Formula & Space group & Case & Theory & Net spin on the atom (in its Voronoi cell) [electrons] \\
\hline
monoclinic HfO2 & P21/c & Nb on Hf's site next to Sc on Hf's site, charge +1, spin 1/2, about C1 symmetry, nucleus: Sc with 7 O at 2.12 to 2.28 Å, part of the defect, 2.19 Å from the atom with the most spin & r²SCAN on HSE06 geometries & -0.009 \\